Computed values

[LAK] CsSnF3 in R3c: hole effective mass (harmonic mean over directions) = 1.259 m₀
[SCAN+rVV10] Mg4HgPbSe4Te2 in Cm, no. 8, under biaxial strain of -1.5% in the (010) plane: hole effective mass (harmonic mean over directions) = 1.247 m₀